DFT results

YSi<sub>2</sub> (yttrium silicide) (P6/mmm), (10-11) surface plane, 7.8 Å slab
functional: HSE06
remark: doubtful: it includes the strain energy of another functional's geometry
surface energy: 0.57 J/m²

ScAg2Zn (P4mm), (110) surface, 7.0 Å film
functional: PET-OMAD-S (machine-learned potential)
surface energy: 1.11 J/m²

Cu2Zn3 (Fdd2), (100) surface, 8.7 Å film
functional: HSE06
remark: doubtful: it includes the strain energy of another functional's geometry
surface energy: 0.96 J/m²

Mg7Sn (I4/mmm), (100) surface, 6.7 Å film
functional: HSE06
remark: doubtful: it includes the strain energy of another functional's geometry
surface energy: 0.73 J/m²